When the gas-phase dissociative ionization e⁻ + SbF2Br → SbF2⁺ + Br + 2 e⁻ is calculated with PBE0-D3(BJ)//ωB97X-D3(BJ) (remark: not checked against measurements), the thermodynamic threshold energy at 0 K is 11.76 eV.
When the gas-phase dissociative electron attachment e⁻ + NbH4 → NbH3 + H⁻ is calculated with PBE0-D3(BJ)//ωB97X-D3(BJ) (remark: not checked against measurements; a structure keeps a stray imaginary mode), the thermodynamic threshold energy at 0 K is 2.04 eV.